[hybrid DFT (HSE06)] cubic CaNbO3: formation energy = -2.8 eV per atom
[SevenNet-l3i5 (machine-learned potential)] Ba4Sb3AsO14 [C2/m]: shear modulus (Hill average) = 69.56 GPa, Young's modulus (Hill average) = 174.8 GPa, highest zone-centre vibration of the computed cell = 711.1 cm⁻¹, Poisson's ratio (Hill average) = 0.256, longitudinal speed of sound in a polycrystal = 5.890 km/s, transverse speed of sound in a polycrystal = 3.372 km/s
[DFT-PBEsol] Cd4PbTe5 [R3m, rhombohedral]: volume = 36 Å³ per atom
[MACE-MPA-0 (machine-learned potential)] Hf2Ti2CN3 [Cmmm, orthorhombic]: lowest optical phonon at the zone centre (negative if imaginary) = 88.39 cm⁻¹
[DFT (LDA)] AlPS3Se [P1, triclinic], +0.8% biaxial strain parallel to (001): theoretical smallest direct gap = 2.058 eV
[HSE03] MgCd2HgSe4 [Amm2, orthorhombic]: theoretical smallest direct gap = 1.101 eV
[PET-OMat-S (machine-learned potential)] Ta2Ru2CN [Pm, monoclinic]: shear modulus (Hill average) = 86.56 GPa, Young's modulus (Hill average) = 229.0 GPa, Poisson's ratio (Hill average) = 0.323, longitudinal speed of sound in a polycrystal = 5.026 km/s, transverse speed of sound in a polycrystal = 2.570 km/s, elastic Debye temperature = 369.8 K
[SevenNet-l3i5 (machine-learned potential)] V5Ir [Cmmm, orthorhombic]: shear modulus (Hill average) = 52.82 GPa, Young's modulus (Hill average) = 146.3 GPa, Poisson's ratio (Hill average) = 0.385, longitudinal speed of sound in a polycrystal = 5.627 km/s, transverse speed of sound in a polycrystal = 2.431 km/s, elastic Debye temperature = 340.6 K
[hybrid DFT (HSE06)] ScGe2SbSe2S3 [Cm, monoclinic] (remark: doubtful: the cell and its end members may not have kept one structure): energy of mixing from ScGe2SbSe5 and ScGe2SbS5 in the Cm structure = 6.364 meV/atom
[vdW-DF-cx] ScTaAl4 [F-43m, cubic]: Poisson's ratio (Hill average) = 0.187, longitudinal speed of sound in a polycrystal = 6.699 km/s, transverse speed of sound in a polycrystal = 4.158 km/s, elastic Debye temperature = 535.8 K
[DFT-PBEsol] η-Ti3N2: phonon-limited resistivity at 300 K = 52 μΩ cm
[DFT-PBEsol] Li5CuO4 [C2/m, monoclinic], -1.5% biaxial strain parallel to (100) (remark: without LO-TO splitting): highest zone-center phonon = 650 cm⁻¹